{"compound": "LiInO2", "space_group": "I41/amd", "system": "+2% uniaxial strain along [001]", "method": "LDA", "mean atomic volume [A^3/atom]": 10.7}
{"compound": "Ta3C2", "space_group": "P6_3/mmc", "method": "MACE-MPA-0 (machine-learned potential)", "min. optical phonon freq. at Γ (imag. as negative) [1/cm]": -64.63}
{"compound": "Sn3Si4C5Ge2", "space_group": "Cm", "method": "PBE", "enthalpy of formation [eV per atom]": 0.39}
{"compound": "NaBiS2", "space_group": "Cccm", "method": "MACE-MPA-0 (machine-learned potential)", "enthalpy of formation [eV per atom]": -0.75}
{"compound": "Dy3Pd2Ni", "space_group": "P2_1/m", "method": "PBE", "enthalpy of formation [eV per atom]": -0.75}
{"compound": "W3Pt2Si4", "space_group": "C2/m", "method": "WC", "D(E) averaged from about 0.2 eV below to about 0.2 eV above EF [states/eV per atom]": 0.501}
{"compound": "Hf2GeSiO8", "space_group": "I-4", "method": "PBEsol", "calculated bandgap energy [eV]": 4.56}
{"compound": "NaSbHf2O6", "space_group": "I-42m", "method": "PBEsol", "mass density [g/cm³]": 7.775, "mean distance to the closest neighbouring atom [Å]": 2.143, "length of lattice vector a [Å]": 5.579, "c lattice constant [Å]": 8.203, "average distance from the Sb site to its 4 nearest neighbors [Å]": 2.315}